Q: What does HSE06 give for Na5SiP3 (space group P21/c)?
A: The computed least direct gap is 2.10 eV, the density is 2.08 g/cm³ and the energy above competing phases is -43 meV/atom.

Q: What does r2SCAN+rVV10 give for the (100) tetragonal YZr2NbFe8 surface (space group #115)?
A: The surface energy is 2.51 J/m².

Task: estimate the r²SCAN result for CuInO (space group P4/nmm).
Answer: computed least direct gap 0.73 eV

Task: estimate the r2SCAN+rVV10 result for Co3In2P4 (space group P21/m).
Answer: formation energy -0.30 eV per atom

Q: What does r²SCAN give for the (110) cubic Cs4AgAu3 surface (space group #229)?
A: The surface energy is 0.18 J/m².

Q: What does r2SCAN+rVV10 give for orthorhombic MgNi4S5 (space group #38) (nonmagnetic calculation)?
A: The formation energy is -0.65 eV per atom.

Task: estimate the r²SCAN result for monoclinic Ag3ScGeO5 (space group #9).
Answer: volume 13.1 Å³ per atom

Q: What does r2SCAN+rVV10 give for GeSb2Se5 (space group P21/c)?
A: The magnetic moment is 0.00 μB per atom.